DFT results

* Cu(CO)(BF4) (#160), (01-18) facet: r²SCAN surface energy per unit area 0.10 J m-2
* NiPtPb2 (P-3m1), (11-20) surface, no spin: r²SCAN surface energy per unit area 0.91 J m-2
* BaCaPCl (#160), (10-14) facet: r²SCAN surface energy per unit area 0.39 J m-2
* Li2Ca3O4 (#166), (0001) facet: r²SCAN surface energy per unit area 0.74 J m-2
* BeIn6As4Se4 (P-42m), (001) surface: r²SCAN+rVV10 surface energy per unit area 0.54 J m-2
* Pt3Zn2Ga (#47), (100) facet: r²SCAN+rVV10 surface energy per unit area 1.92 J m-2
* ordered chalcopyrite ZnSnP2, (110) facet: r²SCAN surface energy per unit area 0.83 J m-2
* CuC2H6SeCl (#14), (100) facet, same facet, different termination: r²SCAN+rVV10 surface energy per unit area 0.31 J m-2
* HfTi2O6 (#141), (102) facet: r²SCAN+rVV10 surface energy per unit area 1.07 J m-2
* LiCo3Ni4Si14 (#71), (101) facet, nonmagnetic calculation: r²SCAN surface energy per unit area 1.25 J m-2
* Sr3CaB8O16 (#2), (110) facet: r²SCAN surface energy per unit area 0.62 J m-2
* Mn6AlSi (P4/mmm), (100) surface: r²SCAN surface energy per unit area 1.98 J m-2
* Mg2AlTaN4 (#31), (120) facet: r²SCAN surface energy per unit area 1.54 J m-2
* Sr2Bi2ZnTi3O12 (#5), (201) facet: r²SCAN surface energy per unit area 1.05 J m-2
* YCoWO6 (#33), (101) facet, nonmagnetic calculation: r²SCAN+rVV10 (remark: may be polar) surface energy per unit area 1.90 J m-2
* BaTaO3 (#221), (211) facet: r²SCAN surface energy per unit area 1.31 J m-2
* MgIn2SnN4 (#31), (110) facet: r²SCAN surface energy per unit area 1.47 J m-2
* MgCd7Te8 (F-43m), (210) surface: r²SCAN+rVV10 surface energy per unit area 0.58 J m-2
* Ga3Al3O8 (#8), (010) facet: r²SCAN surface energy per unit area 1.71 J m-2
* K2MgS2 (#72), (010) facet: r²SCAN surface energy per unit area 0.25 J m-2
* chalcopyrite BeSiN2, (112) facet: r²SCAN surface energy per unit area 3.39 J m-2
* Ba2PbBiO6 (#12), (112) facet: r²SCAN surface energy per unit area 0.75 J m-2
* LiGa3SnP4 (#156), (0001) facet: r²SCAN+rVV10 (remark: may be polar) surface energy per unit area 0.59 J m-2
* anti-ThCr2Si2-type La2BiO2, (101) facet: r²SCAN+rVV10 surface energy per unit area 0.85 J m-2